First-principles data

Q: What does PET-OMAD-S (machine-learned potential) give for the (11-20) face of hexagonal TaRuGe (No. 187) (thickness t = 4.3 Å)?
A: The surface energy per unit area is 2.1 J/m².

Task: estimate the HISS result for the (11-20) face of trigonal Ta2Nb2CN (No. 156) (thickness t = 7.8 Å) (remark: doubtful: it includes the strain energy of another functional's geometry).
Answer: surface energy per unit area 3.5 J/m²

Q: What does r²SCAN give for the (100) face of tetragonal YFeGe (No. 139) (thickness t = 6.0 Å) (remark: doubtful: it includes the strain energy of another functional's geometry)?
A: The surface energy per unit area is 1.4 J/m².

Task: estimate the HSE12s result for the (110) surface of FeCo3Ga2 (P4/mmm) (4.0 Å film) (remark: doubtful: it includes the strain energy of another functional's geometry).
Answer: surface energy per unit area 1.0 J/m²

Task: estimate the PET-MAD-S 1.6 (machine-learned potential) result for the (10-10) face of hexagonal ScAgGe (No. 189) (thickness t = 19.7 Å).
Answer: surface energy per unit area 1.5 J/m²

Q: What does r2SCAN+SOC give for the (11-20) face of hexagonal SrZnGa (No. 194) (thickness t = 4.5 Å) (remark: doubtful: it includes the strain energy of another functional's geometry)?
A: The surface energy per unit area is 0.8 J/m².

Task: estimate the r²SCAN result for the (11-20) surface of Cd2HgSe2Te (P3m1) (4.4 Å film).
Answer: surface energy per unit area 0.2 J/m²

Q: What does r²SCAN give for the (0001) face of hexagonal V3Zn3Al (No. 176) (thickness t = 6.5 Å)?
A: The surface energy per unit area is 1.8 J/m².

Task: estimate the r²SCAN result for the (010) face of monoclinic CoNi2Se4 (No. 12) (thickness t = 5.4 Å).
Answer: surface energy per unit area 0.5 J/m²

Q: What does PET-MAD-S 1.6 (machine-learned potential) give for the (001) face of orthorhombic ScSi (scandium monosilicide) (No. 62) (thickness t = 7.9 Å)?
A: The surface energy per unit area is 1.8 J/m².

Task: estimate the PET-OMat-S (machine-learned potential) result for the (110) face of cubic ScTaRuFe (No. 216) (thickness t = 6.6 Å).
Answer: surface energy per unit area 2.2 J/m²

Q: What does PET-OMAD-S (machine-learned potential) give for the (110) face of tetragonal Mg4ZnSn3 (No. 123) (thickness t = 9.1 Å)?
A: The surface energy per unit area is 0.6 J/m².

Q: What does r²SCAN give for the (11-20) face of rhombohedral InAl3P2Sb2 (No. 160) (thickness t = 4.2 Å)?
A: The surface energy per unit area is 0.5 J/m².

Q: What does r²SCAN give for the (100) surface of BaZnTiSe4 (P4/nbm) (16.3 Å film)?
A: The surface energy per unit area is 0.2 J/m².

Task: estimate the GGA-PBEsol result for the (11-20) face of rhombohedral In2Ga2BAs5 (No. 160) (thickness t = 6.0 Å).
Answer: surface energy per unit area 0.4 J/m²

Q: What does HSE03 give for the (001) face of orthorhombic ZrNb2Mo2 (No. 63) (thickness t = 4.7 Å) (remark: doubtful: it includes the strain energy of another functional's geometry)?
A: The surface energy per unit area is 2.3 J/m².